[DFT-r2SCAN] AlLiPt2 [Fm-3m, No. 225]: crystallographic density Dx = 13.27 g cm⁻³, formation energy ΔEcp relative to the most competing phases = 18 meV per atom, E_coh per atom = 5.13 eV/atom, N(EF) = 0.48 per eV per atom